Calculated properties

Crystal, Space group, Case, Functional, Remark, Result
Nb4Co3Ir, I4/mmm, -4.5% uniaxial strain along [110], r²SCAN, -, "density of states within about 0.2 eV of the Fermi level 0.929 states/eV per atom; energy relative to the unstrained cell 7.333 meV/atom; uniaxial stress, positive in tension -3.261 GPa"
Ag2Ga2SeTe3, "C2, monoclinic", -, HISS, -, calculated band gap 1.67 eV
CaGa6, "P4/mmm, tetragonal", -, optPBE-vdW, -, density of states within about 0.2 eV of the Fermi level 0.334 states/eV per atom
CuVN2, R-3m, -, PBEsol, -, formation energy -0.20 eV/atom
RbKLi2Se2, "P4mm, tetragonal", -, PBEsol+D3(BJ), without LO-TO splitting, highest zone-center phonon frequency 400 cm-1
Mg2ZnCd3S2Se4, "P1, triclinic", -, PET-OMat-S+D3(BJ) (machine-learned potential), -, bulk modulus 55 GPa
Nb10CoRh, "C2/m, monoclinic", +3% biaxial strain in the (100) plane, HSE06, -, volume 17.2 Å³/atom
Cd3Sn3Se2Te4, "C2/m, monoclinic", -, HSE06, -, calculated band gap 0.00 eV